DFT results

With rev-vdW-DF2//r²SCAN+rVV10, we obtain for the reaction O-H* + SiH3Cl → O-SiH3* + HCl (first ligand exchange) on amorphous SiO2 with 4.1 OH per nm² (1.45 nm² cell) (remark: not checked against measurements; one patch of a glass that a learned potential made) an adsorption energy prior to reaction (negative values indicate binding) of -0.55 eV, an overall reaction energy ΔE (isolated reactants → isolated products) of -0.07 eV, an overall reaction energy at the most favourable site found (isolated reactants → isolated products) of -0.21 eV, a pre-desorption reaction energy E_rxn (vs. separated reactants) of -0.48 eV and an E_des of the gas-phase product of 0.41 eV.
With HSE06-D3(BJ)//r²SCAN+rVV10 with a ωB97M-V cluster correction, we obtain for the etch step (*N)2(*NH)SiF + HF(g) → (*N)2SiF2···*NH2 (HF adding across the Si-N back bond (to *NH); biaxially strained by +4%) on (0001) face of beta-Si3N4 carrying 6.0 NH2 and 6.0 NH groups per square nanometer (in-plane cell area of 1.62 nm²) (remark: not checked against measurements) a pre-reaction adsorption energy (negative = favorable) of -0.78 eV.
Calculations on the reaction SnCl2(g) + H* → SnHCl2* (insertion in a surface bond) at a surface Ge atom on H-covered Ge(111) (1.25 nm² cell) with HSE06-D3(BJ)//r²SCAN+rVV10 with a ωB97M-V cluster correction (remark: not checked against measurements) yield an adsorption energy prior to reaction, negative for binding of -0.59 eV and a product energy referenced to the separated reactants of -0.76 eV.